At the DFT (r2SCAN) level, the 4H polytype of SiC (P6₃mc) with oxygen substituted for 6.25% of its carbon atoms (3.0×10²¹ dopants per cm³) (periodic array of neutral dopants, site beside 4 Si (hexagonal), at the undoped r2SCAN lattice, second-lowest competing form, moved to the site beside 4 Si (quasi-cubic), site symmetry 3m) (remark: not checked against measurements) shows an energy relative to the preferred form with site symmetry m of 0.24 eV, a mean nearest-neighbor distance of O of 2.146 Å, a shortest nearest-neighbor distance of O of 1.703 Å, a longest nearest-neighbor distance of O of 2.293 Å and a displacement of O from the lattice site of 0.14 Å.
According to LAK on r²SCAN geometries, an O atom (bonded to 1 In and 2 Ga; 2.91 Å from the defect) (the higher in coupling of 2 such) at an O vacancy (charge 0; the missing O was bonded to 1 In and 2 Ga; nearest metals Ga at 1.5 Å, In at 1.5 Å, Ga at 2.5 Å, Ga at 3.3 Å and In at 3.4 Å) in amorphous In-Ga oxide (In:Ga = 1:2) (remark: such values missed their lab check; a learned potential made the glass) has a quadrupole coupling C_Q of ¹⁷O of 5.12 MHz.
According to ωB97M-V/C-PCM//B3LYP-D4, the aqueous oxidation of the Ge-Si bond of GeH2-Si on an edge of a ten-atom cage cut from silicon and capped with H, as on a (100) face, with Si elsewhere (a cluster model of SiGe) by H2O2 (with 3 extra water molecules treated explicitly, 1 mol L⁻¹ etchant, oxidation via a multistep mechanism) (remark: this method missed its lab check) has a Gibbs energy of the reactant complex relative to the separated reactants (25 °C) of 35.8 kJ/mol, a Gibbs energy of the intermediate relative to the separated reactants (with the bond whole, 25 °C) of 108.9 kJ/mol, a Gibbs energy of the second transition state relative to the separated reactants (Ge-O forms, Ge-Si breaks, O-O breaks and H transfer, 25 °C) of 143.8 kJ/mol and a Gibbs energy of the product complex relative to the separated reactants (25 °C) of -369.3 kJ/mol.
According to ωB97X-D3(BJ), an intermediate of the gas-phase ligand exchange CoCl2 + AlH(CH3)2 → CoHCl + Al(CH3)2Cl (quartet, with both the old and the new bonds) has a Al-Cl distance (bond that the reaction forms) of 2.31 Å and a Al-Cl Mayer bond order (bond that the reaction forms) of 0.56.
According to a collision-limit estimate on ωB97M-V//PBE0-D3(BJ), the gas-phase reaction RuH2(PF3)4 → RuH(PF3)4 + H (remark: not checked against measurements) has a log10 of an upper bound on the high-pressure rate constant in s⁻¹ (200 °C) of -18.6, a log10 of an upper bound on the high-pressure rate constant in s⁻¹ (300 °C) of -12.4 and a log10 of an upper bound on the high-pressure rate constant in s⁻¹ (400 °C) of -8.0.
According to DFT (r2SCAN), a Ga atom (bonded to 4 O at 1.81 to 1.88 Å) in amorphous Ga-Zn oxide (Ga:Zn = 5:1) (defect-free, quenched sample 8) (remark: such values missed their lab check; a learned potential made the glass; the sign means little, as η is near 1) has a quadrupole coupling C_Q of ⁷¹Ga of 9.9 MHz and a field-gradient asymmetry η of 0.92.
According to DD-PBE0 on HSE06 geometries, a complex of a substitutional Ga impurity at the Al site and a substitutional Hf impurity at the Al site in 2H-AlN (charge 0, spin 1/2, about C1 symmetry, nucleus: Al with 4 N at 1.87 to 1.90 Å, 5.33 Å from the atom with the most spin) (remark: the isotropic part lacks core polarization) has an isotropic ²⁷Al hyperfine coupling a of 25.5 MHz and an axial ²⁷Al hyperfine coupling b (A∥ = a + 2b) of 1.24 MHz.
At the r²SCAN+rVV10 level, the reaction Si-O + H2 → Si-H + H-O of one molecule with one Si-O bond in a-SiO_x with x = 1.75 (simulation cell: Si$_{40}$O$_{70}$) (transition structure for scission of a representative 1.62 Å bond in a 125° Si–O–Si bridge, target Si bound to 4 O, departing O to 2 Si) (remark: the glass is a bond-switching model) shows a Bader charge of the attacked Si of 3.22 e, a Bader charge of the leaving O of -1.56 e, a Bader charge of the molecule's attacking H of -0.61 e and a Bader charge of the transferred H of 0.58 e.
At the RPBE on r²SCAN geometries level, Os migration by the vacancy mechanism in MoSi2 (space group I4/mmm) (on Mo's site, paired with a vacancy of Mo) (remark: not checked against measurements; an upper bound; activation energies built on it missed their lab check) shows a migration barrier (within the (001) plane) of 5.88 eV, a upper bound on the migration barrier (in all three dimensions) of 7.92 eV and a top of the highest hop in which the guest moves (above the lowest guest-vacancy pair) of 5.21 eV.
According to r²SCAN+rVV10, B2H6 adsorbed on a free monolayer of WS2 (coverage 0.72 per nm², intact) (remark: not checked against measurements) has an adsorption energy (negative if bound) of -0.21 eV.
At the rev-vdW-DF2 level, cyclo[C(CHCH)CH(O)CHCHCH]* + O* → cyclo[C(CHC)CH(O)CHCHCH]* + OH* on Rh(100) shows a C-H distance in the transition state (breaking bond) of 1.37 Å, a H-O distance in the transition state (forming bond) of 1.28 Å, a magnitude of the transition state's imaginary frequency (rigid slab) of 1551 cm-1, a net Bader charge on the adsorbate in the transition state of -1.38 e and a zero-point correction to the forward barrier of -0.12 eV.
According to RPBE on r²SCAN geometries, Pd$_\text{i}$ migration in B2 Nb1 (space group P6/mmm, No. 191) (remark: not checked against measurements) has a migration barrier (within the (001) plane) of 3.60 eV, a upper bound on the migration barrier (in all three dimensions) of 3.64 eV, a solution energy at the highest saddle (against bulk Pd) of 10.27 eV, an energy of the true interstitial above the lowest form, where it takes a host atom's site of 3.45 eV and a migration barrier as a true interstitial, never resting on a host atom's site of 0.14 eV.
At the r²SCAN+rVV10 level, a single Zr adatom on TiN(111), with a full layer of NH in the places of the next N (remark: this method missed its lab check on metal adatoms; the adatom is metastable, as it's lower once it enters or rearranges the surface; it has partly or wholly broken a bond of the surface; an idealized termination) shows an adsorption energy from the free atom (negative if bound) of -6.703 eV.
According to rev-vdW-DF2//r²SCAN+rVV10, the reaction N-H* + Ta(NtBu)(NEtMe)3 → N-Ta(NtBu)(NEtMe)2* + HNEtMe (first ligand exchange) on θ-TaN(0001), with a full layer of NH in the places of the next N (0.89 nm² cell) (remark: r2SCAN+rVV10 missed its lab check on barriers; a higher saddle may lie on the way; crowded by its periodic images; its electronic state is in doubt) has an activation barrier (from the adsorbed state) of 1.31 eV, a transition-state energy (relative to the separated reactants) of 0.20 eV and a reverse barrier (from the adsorbed products) of 0.21 eV.
At the DFT (r2SCAN) level, a Zn atom (bonded to 4 O at 1.96 to 2.17 Å) in amorphous In-Ga-Zn-O (In:Ga:Zn = 1:2:1) (no defects, quench #5) (remark: such values missed their lab check; a learned potential made the glass) shows a quadrupole coupling C_Q of ⁶⁷Zn of -20.9 MHz and a field-gradient asymmetry η of 0.75.
At the HSE06 on r²SCAN geometries level, an O atom (bonded to 3 In; 3.48 Å from the defect) at interstitial H (charge +1; as a hydroxyl; nearest metals Zn at 2.4 Å, In at 2.7 Å, In at 2.8 Å, In at 3.0 Å and In at 3.5 Å) in amorphous In-Zn-O with In:Zn = 5:1 (remark: such values missed their lab check; a learned potential made the glass) shows a quadrupole coupling C_Q of ¹⁷O of 3.63 MHz.